Computed values

We ran LAK ΔSCF on r²SCAN geometries on a Zn atom (with a share of the trapped electrons; neighbours O at 1.89, 2.05 and 2.07 Å; nearest metal In at 2.46 Å; 3.06 Å from the defect) at an O vacancy holding one H (charge -1; as H on metal; the missing O was bonded to 3 Zn; nearest metals Zn at 1.7 Å, Zn at 1.7 Å, Zn at 2.8 Å, Zn at 3.1 Å and In at 3.1 Å) in amorphous In-Zn oxide (In:Zn = 1:2) (remark: not checked against measurements; a learned potential made the glass; it may ionize in a larger cell; metals trap two of the electrons, and in HSE06 such forms are almost never as stable as charge +1; includes a lasting rearrangement of the glass; without the cell's charged background, about 0.2 eV higher per unit of positive charge) and found that its Zn 2p core-level binding energy shift relative to the Zn average in the defect-free film is -0.49 eV.

When a Zn atom (with a share of the trapped electrons; neighbours O at 1.89, 2.03 and 2.28 Å; nearest metal Zn at 2.47 Å; 3.88 Å from the defect) at interstitial H (charge -1; as a hydroxyl; nearest metals Zn at 2.4 Å, Zn at 2.4 Å, Zn at 2.7 Å, Zn at 2.9 Å and Ga at 3.3 Å) in amorphous Ga-Zn oxide (Ga:Zn = 1:2) is calculated with LAK ΔSCF on r²SCAN geometries (remark: not checked against measurements; a learned potential made the glass; metals trap two of the electrons, and in HSE06 such forms are almost never as stable as charge +1; includes a lasting rearrangement of the glass; without the cell's charged background, about 0.2 eV higher per unit of positive charge), the Zn 2p core-level binding energy shift relative to the Zn average in the defect-free film is 0.02 eV.

We ran r²SCAN ΔSCF on the metal atom (of those within 4 Å) whose 1s level changes most at interstitial H (charge +1) in amorphous InGaZnO4 of low density (5.24 g/cm³) (remark: not checked against measurements; a learned potential made the glass; without the cell's charged background, about 0.2 eV higher per unit of positive charge; some sites include a lasting rearrangement of the glass) and found that its Zn 2p core-level shift (CLS) averaged over 16 Zn sites and referenced to the mean Zn binding energy in the defect-free film is 0.33 eV, its minimum Zn 2p core-level binding-energy shift over 16 Zn sites (relative to the Zn mean in the defect-free film) is -0.16 eV, its Zn 2p core-level binding energy shift relative to the Zn average in the defect-free film (maximum over 16 sites where the atom is Zn) is 1.02 eV and its average Zn 2p chemical shift for zinc bonded to 4 O (12 sites, relative to the mean zinc binding energy in the defect-free film) is 0.24 eV.